Computed values

With r2SCAN+U, we obtain for FeLiP₂O₇ (space group C2, #5) a formation energy of -2.38 eV per atom.